First-principles data

orthorhombic Sc2Mo3O12 by an optimally tuned hybrid (PBE-based) → tuned share of exact exchange at short range 24.8 %, spread of the Wannier function that it's tuned on 1.07 Å²
Th13O14Te12 in P-3m1 by r2SCAN+rVV10 → volume 24.7 Å³ per atom
Li3AgMgBeAl4Se2S8 in P1 by r2SCANh → calculated band gap 4.27 eV
AlGeSe in P-3m1 by r2SCAN+rVV10 → density 4.09 g/cm³, energy above competing phases 12 meV/atom, cohesive energy 4.08 eV/atom
Cs2HfS4 in Pbca by r2SCAN+rVV10 → net moment 0.00 μB per atom
Mg4Al6O12Te in I-43m by r²SCAN → net moment 0.00 μB per atom
PtTi8As4Te8 in R-3m by r²SCAN → volume 22.2 Å³ per atom
Ti4Au2Al3 in I4/mmm by r²SCAN → density 7.47 g/cm³, energy above competing phases 99 meV/atom, cohesive energy 4.46 eV/atom, states at Fermi level 0.68 per eV per atom